DFT results

Within r2SCAN, Cl at the asymmetric 31° grain boundary (-5 -3 4)/(-3 2 1) in θ-CuAl2 (lowest arrangement found, 3.63 solute atoms per nm²) (remark: the solute changed the boundary's structure) is found to have a shortest Cl-Al distance of 2.22 Å and a mean Voronoi volume of the Cl solute atoms of 22.5 Å³.